First-principles data

OsTaTe4 (Pmn21, orthorhombic) by r2SCAN+rVV10 -> Te 5p orbital occupancy per atom 4.1, occupied Te 5p band centre relative to EF -3.22 eV
Au2PtPd5 (Pbam, orthorhombic) by r²SCAN -> Drude plasma frequency 5.06 eV, rms electron group velocity at EF 3.67 ×10⁵ m/s, λ × ρ0 8.98 ×10⁻¹⁶ Ω m², lowest free-carrier plasma energy 4.98 eV, largest principal plasma frequency 5.20 eV, resistivity–mean free path product along the best axis 8.72 ×10⁻¹⁶ Ω m²